Calculated properties

Compound	Space group	Functional	Magnetic moment per atom [μ_B/atom]
P₅TcW₄	#187	r2SCAN meta-GGA	0.0
Ca₂Ge₄LaMg₄	#71	r2SCAN meta-GGA	0.0
F₈PbTh	#81	r2SCAN+rVV10	0.0
Ni2In2Bi	P-3m1	r2SCAN meta-GGA	0.0